First-principles data

an Au₂InSb(11-20) slab [No. 187] (4.3 Å slab) was studied in MS-B86bl, where its calculated E_gap equals 0.0 eV.
Within HSE06, an AgAuZr₂(100) slab [No. 139] (10.6 Å slab) is found to have a calculated E_gap of 0.0 eV.
Within HISS+SOC, the (100) surface of La2AgCu [Pmn21] (9.4 Å film) is found to have a calculated E_gap of 0.0 eV.
Within HSE06, a (001)-oriented film of CSiTi₃ (roughly 12 angstroms thick, using the ordered phase's crystallographic axes) is found to have a calculated E_gap of 0.0 eV.